Calculated properties

B2GP-PLYP-D3(BJ)//ωB97X-D3(BJ) predicts that the gas-phase dissociative electron attachment e⁻ + OsCp → Os + Cp⁻ (remark: not checked against measurements; a structure keeps a stray imaginary mode) has a thermochemical threshold energy at 0 K of 1.78 eV.
ωB97M-V//ωB97X-D3(BJ) predicts that the appearance of Br⁺ from gaseous CrBr4 under electron impact (co-products: CrBr3 + 2 e⁻) (remark: not checked against measurements; unsure, as CCSD(T) disagrees) has a thermochemical threshold energy at 0 K of 13.31 eV.
ωB97M-V//ωB97X-D3(BJ) predicts that the appearance of H⁺ from gaseous SiHCl3 under electron impact (co-products: SiCl3 + 2 e⁻) (remark: not checked against measurements) has a thermochemical threshold energy at 0 K of 17.38 eV.
PBE0-D3(BJ)//ωB97X-D3(BJ) predicts that the gas-phase dissociative electron attachment e⁻ + SiMeBr3 → SiMeBr2 + Br⁻ (remark: not checked against measurements) has a thermochemical threshold energy at 0 K of 0.62 eV.